First-principles data

hybrid DFT (HSE06) run on polar orthorhombic hafnium oxide in Pca21, Hf-site La complexed with a H interstitial defect, charge -1, spin 1/2, about C1 symmetry, nucleus: H with 1 O at 1.61 Å, 2 Hf at 2.21 to 2.48 Å and 1 La at 2.34 Å, part of the defect and with the most spin (remark: this charge is never the stable one; the electron may be partly the host's own) finished: principal ¹H hyperfine value (smallest in size) = 866 MHz, principal ¹H hyperfine value (middle in size) = 875 MHz, principal ¹H hyperfine value (largest in size) = 887 MHz
hybrid DFT (HSE06) run on germanium, substitutional Si impurity complexed with a H interstitial defect, at the measured lattice, charge 0, spin 1/2, about C3v symmetry, nucleus: H with 1 Si at 1.59 Å and 1 Ge at 1.74 Å, part of the defect, 1.74 Å from the atom with the most spin (remark: this charge is never the stable one; probably depends on the cell's size) finished: principal ¹H hyperfine value (smallest in size) = -23.2 MHz, principal ¹H hyperfine value (middle in size) = -66.5 MHz, principal ¹H hyperfine value (largest in size) = -66.5 MHz
hybrid DFT (HSE06) run on zinc blende boron nitride, B vacancy complexed with a H interstitial defect, charge -1, spin 1/2, about Cs symmetry, nucleus: H with 1 N at 1.04 Å, part of the defect, 2.09 Å from the atom with the most spin finished: principal ¹H hyperfine value (smallest in size) = -4.49 MHz, principal ¹H hyperfine value (middle in size) = -5.33 MHz, principal ¹H hyperfine value (largest in size) = 14.7 MHz